DFT results

Crystal; Space group; System; Method; Remark; Result
trigonal NbMoCo4; P-3m1; (10-10) slab, 4.0 Å thick film; r²SCAN; doubtful; total magnetic moment per atom 0.9 μB per atom
orthorhombic Ti5Re3; Pmm2; -; PBEsol; -; volume 15 Å³/atom
tetragonal Nb5Pt4Cu; P4/mmm; (110) slab, 7.9 Å thick film; PBEsol; -; work function 4.5 eV
Ru2Co3; -; (001)-oriented film, ≈13-Å-thick layer, film plane {110} in the underlying cubic frame; HSE06; -; total magnetic moment per atom 1.7 μB per atom
Li4ZrTiO6; C2; -; PBEsol; -; formation energy per atom -2.8 eV atom⁻¹
Zn2AlIn3Si2N8; C2; -; SevenNet-0+D3(BJ) (machine-learned potential); -; volume 12 Å³/atom
tetragonal Rb2CdF4; I4/mmm; -; PBEsol+D3; -; theoretical energy band gap 3.9 eV
trigonal Pb2CdSe3; P-3m1; -; PBEsol; -; formation energy per atom -0.5 eV atom⁻¹